Compound & Space group & Functional & C_abs/V of a small sphere in water (400–700 nm) [μm²/μm³] & C_abs/V of a small sphere in water (700–1350 nm) [μm²/μm³] \\
\hline
Zr2BCl2 & R-3m, rhombohedral & r²SCAN+rVV10 & 17 & 13 \\